Simulation summary

formula  space group  case  functional  remark  result  experiment
CrMo₂N₃  #187  -  r2SCAN meta-GGA  -  DOS near EF (about ±0.2 eV) 0.646 states/eV per atom  -
cubic rhenium(VI) oxide  #221  under 10 GPa pressure  revPBE  doubtful  DOS near EF (about ±0.2 eV) 0.213 states/eV per atom  -
CrSbS3  -  sheet, -1.2% biaxial strain in its plane  DFT (PBEsol)  -  DOS near EF (about ±0.2 eV) 0.397 states/eV per atom; near-EF spin polarization 80.29 %; maximum site-projected spin moment 2.694 μB; energy difference ΔE with respect to the unstrained lattice 2.106 meV per atom; avg. in-plane σ2D (tension > 0) -0.905 N/m  -
fluorite-type cobalt disilicide  -  (110) biaxial strain, ε = -1.6%  DFT-LDA  -  DOS near EF (about ±0.2 eV) 0.328 states/eV per atom; mean carrier speed at the Fermi energy 7.635 10⁵ m/s; energy difference ΔE with respect to the unstrained lattice 7.426 meV per atom; ⟨σ∥⟩ (tension positive) -6.135 GPa  -
Ag3Zn3Sn2  Pm  +1% biaxial strain in the (010) plane, other dimensions held  r2SCAN meta-GGA  -  DOS near EF (about ±0.2 eV) 0.286 states/eV per atom  -
WAlCN  #156  -  DFT-LDA  -  DOS near EF (about ±0.2 eV) 0.242 states/eV per atom; mean carrier speed at the Fermi energy 3.993 10⁵ m/s  -
ZrErC₄  #47  -  r2SCAN meta-GGA  -  DOS near EF (about ±0.2 eV) 0.445 states/eV per atom; near-EF spin polarization -55.52 %; maximum site-projected spin moment 2.709 μB  -
PbAu₂P₂  #63  -  DFT (PBEsol)  -  DOS near EF (about ±0.2 eV) 0.330 states/eV per atom  -
Al₂AsN  #123  -  r2SCAN meta-GGA  -  DOS near EF (about ±0.2 eV) 0.118 states/eV per atom  -
FeCoB2  Amm2  -  WC  -  DOS near EF (about ±0.2 eV) 0.635 states/eV per atom; mean carrier speed at the Fermi energy 2.051 10⁵ m/s; near-EF spin polarization -31.69 %; maximum site-projected spin moment 0.945 μB  -
PtNi3Si4  R3  at 12 GPa  DFT-LDA  -  DOS near EF (about ±0.2 eV) 0.341 states/eV per atom  -
NiAs-type chromium(II) telluride  -  -  r2SCAN meta-GGA  -  DOS near EF (about ±0.2 eV) 0.353 states/eV per atom; near-EF spin polarization 95.69 %; maximum site-projected spin moment 3.841 μB  ordered moment = 2.45 μB (NiAs type, for Cr)
NiCo₂Pd  #11  -  DFT (PBE)  -  DOS near EF (about ±0.2 eV) 0.935 states/eV per atom; near-EF spin polarization -66.60 %; maximum site-projected spin moment 1.782 μB  -
copper(I) gallium oxide  #160  under 6 GPa pressure  PBE+D3(BJ)  -  DOS near EF (about ±0.2 eV) 0.365 states/eV per atom; mean carrier speed at the Fermi energy 1.757 10⁵ m/s  -
ordered Zn₀.₅Cd₀.₅  #221  under 1 GPa pressure  DFT (PBE)  -  DOS near EF (about ±0.2 eV) 0.381 states/eV per atom; mean carrier speed at the Fermi energy 14.51 10⁵ m/s; elastic tensor component C11 35.84 GPa; elastic tensor component C12 59.94 GPa; elastic tensor component C44 -1.76 GPa  -
Ni₃Pt₃RuMn  #99  (001) biaxial strain, ε = +3%  DFT (PBEsol)  -  DOS near EF (about ±0.2 eV) 1.283 states/eV per atom; near-EF spin polarization -12.44 %; maximum site-projected spin moment 3.549 μB  -